When Au4YZn2Zr in P4/mmm, tetragonal is calculated with r²SCAN, the ε″ (interband, 3 eV) is 10 and the ε″ (interband, 5 eV) is 8.1.